fluorine-doped silicate glass (SiOF) with 7 at% F (Si₃₆F₈O₆₈ supercell), one NH3 molecule, at one cell's bottleneck, in a ring of 10 Si and 10 O atoms, centred 2.28 Å from the nearest atom of the undisturbed glass, closest contact H to O 2.07 Å; r²SCAN+rVV10 (remark: the glass is a bond-switching model); jump length across the barrier 3.2 Å; net displacement of the most displaced host atom in the barrier-crossing event 0.3 Å; saddle-point energy of that single hop relative to its higher-energy endpoint (lower-precision settings) 0.22 eV; single-hop migration barrier from the deeper site (coarser settings) 0.53 eV
amorphous TiSi2O6, one NO molecule, at one cell's bottleneck, in a ring of 3 Ti, 4 Si and 7 O atoms, centred 2.12 Å from the nearest atom of the undisturbed glass, closest contact O to O 2.47 Å; r²SCAN+rVV10 (remark: a learned potential made the glass; the search can miss sites where the gas takes an electron or reacts; the top is approximate, as no saddle converged); jump length across the barrier 5.2 Å; net displacement of the most displaced host atom in the barrier-crossing event 0.4 Å; saddle-point energy of that single hop relative to its higher-energy endpoint (lower-precision settings) 0.64 eV; single-hop migration barrier from the deeper site (coarser settings) 0.87 eV